With TM, we obtain for an atomically thin sheet of HfSe$_3$ (hafnium triselenide) an E$_{vac}$ − E$_{VBM}$ of 5.4 eV.